crystal & method & remark & migration energy of the substitutional zinc–ruthenium vacancy complex along [1-210] [eV] & migration energy of the substitutional zinc–ruthenium vacancy complex along [10-1-1] [eV] \\
\hline
zinc diffusion along the (10-12)[1-210] symmetric tilt grain boundary in hexagonal close-packed ruthenium & r²SCAN & this method missed its lab check & 2.18 & 2.54 \\